{"compound": "TaNbWSi₆", "space_group": "Fmm2", "system": "neutral Ta(Si) (next to 1 Nb, 5 Si, 1 Ta and 3 W), 27-atom cell", "method": "rev-vdW-DF2", "electronic density of states near the Fermi level (within about 0.4 eV) [states/eV per atom]": 0.311}